Simulation summary

Formula  Theory  Minimum adsorbate–surface Si–Nb distance [Å]  Minimum adsorbate–surface I–Si distance [Å]  Minimum adsorbate–surface I–Nb distance [Å]  Intramolecular Cl–Si bond length of the adsorbed species [Å]  Largest Si-I bond length inside the adsorbate [Å]
SiClI$_2$ on Si-terminated NbSi$_2$(10$\bar{1}$2)  rev-vdW-DF2  2.56  3.07  3.11  2.10  2.71